We ran r²SCAN on trigonal PbMoF6 (space group P312, no. 149) and found that its reciprocal of the direction-averaged inverse hole effective mass is 2.290 mₑ, its largest on-site spin moment is 1.714 μ_B and its total-energy difference E − E_R-3m is -16.18 meV per atom.
When hexagonal UPt4B (space group P6/mmm, no. 191) is calculated with HSE06 (remark: doubtful: it includes the strain energy of another functional's geometry), the ΔE_f is -0.85 eV per atom.
When tetragonal La2ScInN (space group P4/mmm, no. 123) is calculated with PBEsol, the D(E) averaged from about 0.2 eV below to about 0.2 eV above E_F is 0.700 states/eV per atom, the VRH shear modulus G is 46.08 GPa, the Young's modulus E in the Hill approximation is 116.2 GPa, the stiffness matrix element C11 is 160.0 GPa, the stiffness matrix element C12 is 20.76 GPa and the stiffness matrix element C13 is 57.25 GPa.
When monoclinic La4YZr3Bi2Sb2 (space group C2, no. 5) is calculated with r²SCAN, the ΔE_f is -0.83 eV per atom.